| compound | space group | case | measured | theory | result |
|---|---|---|---|---|---|
| monoclinic TiSTe | P2/m, no. 10 | - | - | r2SCAN+rVV10 | calculated band-gap energy 0.00 eV |
| rhombohedral NiCo2CuAl4 | R-3m, no. 166 | - | - | MACE-MPA-0 (machine-learned potential) | V/N 12.0 Å^3/atom |
| Dy2FeRu3Si4 | C222 | - | - | PBEsol | N(E) within ~0.2 eV of E_F 1.650 states/eV per atom; spin polarisation in the vicinity of the Fermi level -66.31 %; maximum spin magnetic moment on a single atom 4.683 Bohr magnetons |
| Ga2Al5P4As3 | R3m | +1.5% biaxial strain in the (10-10) plane | - | r2SCAN | directionally averaged hole effective mass (harmonic mean) 0.259 m0; energy difference ΔE with respect to the unstrained lattice 5.046 meV per atom; average in-plane stress (tensile positive) 2.512 GPa |
| ErAlB2O6 | R-3 | - | - | MGGAC | magnetic moment per atom 0.30 Bohr magnetons per atom |
| cubic ScNi | Pm-3m, no. 221 | - | - | PBEsol | N(E) within ~0.2 eV of E_F 0.668 states/eV per atom; ⟨v_F⟩ 5.857 10⁵ m/s |
| FeB | Cmcm | - | FeB (Pnma): saturation moment per atom = 0.56 μB (extrapolated to 0 K) | TPSS | magnetic moment per atom 0.72 Bohr magnetons per atom |
| tetragonal OsO4 (osmium tetraoxide) | I-42m, no. 121 | under 4 GPa pressure | - | rev-vdW-DF2 | directionally averaged hole effective mass (harmonic mean) 3.159 m0 |
| rhombohedral HgMg3S3Te | R3m, no. 160 | - | - | PET-OMat-S (machine-learned potential) | V/N 26.2 Å^3/atom |
| tetragonal Ca3LaPd4 | P4/mmm, no. 123 | - | - | r2SCAN | bulk modulus K 61 GPa |
| CaBaP2Te3Se3 | P1 | - | - | HSE06+D3 | calculated direct gap E_g,dir 2.052 eV |
| tetragonal SnMgS2 | I-42d, no. 122 | - | - | PBEsol | electron effective mass 0.50 m0 |